Calculated properties

Q: What does r²SCAN+U give for NaCoInF₆ (P3̄1c, No. 163)?
A: The distance between the nearest cobalt and fluorine atoms is 2.05 Å, the distance between the nearest indium and fluorine atoms is 2.09 Å and the distance between the nearest sodium and fluorine atoms is 2.32 Å.